DFT-LDA run on Pb3STe2 (space group I4/mmm), (100) surface, 4.5 Å film finished: electron affinity = 3.77 eV
r2SCAN meta-GGA run on chalcopyrite cadmium silicon arsenide, (110) surface, d_slab = 6.3 Å finished: electron affinity = 4.68 eV; vs lab value: CdSiAs2 (chalcopyrite, I-42d): electron affinity = 3.85 eV
DFT (PBE) run on β-germanium nitride, (0001) surface, d_slab = 4.7 Å finished: electron affinity = 5.77 eV
DFT (PBEsol) run on rutile titanium dioxide, (101) surface, d_slab = 9.9 Å finished: electron affinity = 4.60 eV; vs lab value: TiO2 (rutile, P42/mnm): electron affinity = 4 eV (single crystal, derived from Au barrier height, assuming effective mass 9 m0, Au Schottky barrier)
optB88-vdW run on ZnSiN2 (zinc silicon nitride) (space group P3m1, trigonal), (11-20) surface, d_slab = 6.1 Å finished: electron affinity = 4.36 eV
DFT (PBE) run on SrCaPBr (space group P4/mmm, tetragonal), (110) surface, d_slab = 9.2 Å finished: electron affinity = 2.07 eV
rVV10 run on PbBr2 (lead(II) bromide) (space group P3m1, trigonal), two-dimensional structure, 4 ML (remark: doubtful) finished: electron affinity = 4.56 eV
DFT (PBEsol) run on AgBiS2 (silver bismuth sulfide) (space group R-3m, rhombohedral), (11-20) surface, d_slab = 4.0 Å finished: electron affinity = 3.48 eV
WC run on zinc-blende GaAs (space group F-43m), (110) surface, 12.1 Å film finished: electron affinity = 3.89 eV; vs lab value: electron affinity = 4.07 eV (single crystal, (110) face, photoelectric threshold minus gap)
HSE03 run on Sc2SeTe2, neutral antisite Se on the Te sublattice (6-fold site) in a sheet, 35 atoms/cell (remark: doubtful) finished: electron affinity = 4.48 eV
HSE06@PBE run on Cd3SSeTe (space group Imm2, orthorhombic), (010) surface, d_slab = 4.4 Å finished: electron affinity = 3.55 eV
PBE+D3(BJ) run on As (space group Cmce), sheet, 1 layer finished: electron affinity = 3.82 eV
r2SCAN meta-GGA run on Ga2TeSe, sheet (remark: doubtful) finished: electron affinity = 3.66 eV
HSE06@PBE run on Ta3N5 (tantalum(V) nitride), thin film exposing the (001) face, around 10 Å in thickness finished: electron affinity = 3.00 eV
DFT (PBE) run on Al2BAs3 (space group P3m1, trigonal), (11-20) surface, d_slab = 9.5 Å finished: electron affinity = 4.42 eV
optB88-vdW run on Pb2SSe (space group P3m1, trigonal), (11-20) surface, d_slab = 10.4 Å finished: electron affinity = 4.12 eV